Calculated properties

Rhodium-site platinum in B2 AlRh in Pm-3m, cubic (doped with 25% platinum) was studied in GGA-PBE, where its density of states within about 0.4 eV of the Fermi energy equals 0.453 states/eV per atom.
Within r²SCAN, TaC in P63mc is found to have a density of states within about 0.4 eV of the Fermi energy of 0.339 states/eV per atom.
Within LAK, B2 SrCd is found to have a density of states within about 0.4 eV of the Fermi energy of 0.730 states/eV per atom.
A neutral cadmium monovacancy in BaCdAlSi2 in P3m1, trigonal (30-atom host supercell) was studied in AM05, where its density of states within about 0.4 eV of the Fermi energy equals 0.355 states/eV per atom.
Within r²SCAN, the neutral carbon self-interstitial in anti-CdI2-type Ta2C (biaxial ε_∥ = -1.5% on (0001), 27 atoms/cell) is found to have a density of states within about 0.4 eV of the Fermi energy of 0.244 states/eV per atom.
Within r²SCAN, a neutral Ca interstitial in CaMgHf2P4 in P4/mmm (32-atom cell) is found to have a density of states within about 0.4 eV of the Fermi energy of 0.160 states/eV per atom.
Ta substituting for Ti in 1T-TiS2 in P-3m1 (1 in 9) was studied in optB88-vdW (remark: doubtful), where its density of states within about 0.4 eV of the Fermi energy equals 0.259 states/eV per atom.
Within r²SCAN, SrCaVTaO6 in Pmmm, orthorhombic is found to have a density of states within about 0.4 eV of the Fermi energy of 0.157 states/eV per atom, a spin polarisation near the Fermi level of 95.64 % and a largest atomic spin magnetic moment of 1.750 μ_B.
Within GGA-PBEsol, D03 Ta3W in Fm-3m is found to have a density of states within about 0.4 eV of the Fermi energy of 1.004 states/eV per atom, an orientationally averaged unscreened plasma frequency of 8.525 eV, a direction-averaged resistivity scaling figure of merit (ρ_0λ) of 4.905 10⁻¹⁶ Ω m² and a mixing enthalpy (reference states: W and Ta, both in space group Im-3m) of -42.86 meV/atom.
Within LAK, a neutral ruthenium monovacancy in orthorhombic RuB2 (24-atom host supercell) is found to have a density of states within about 0.4 eV of the Fermi energy of 0.231 states/eV per atom.
Within vdW-DF-cx, a neutral Ir-on-Pd antisite (7-fold site) in IrPd2NiGe2 in P21/m (24-atom cell) is found to have a density of states within about 0.4 eV of the Fermi energy of 0.480 states/eV per atom.
Within LAK, Ir6Pt in R-3m, rhombohedral is found to have a density of states within about 0.4 eV of the Fermi energy of 1.007 states/eV per atom.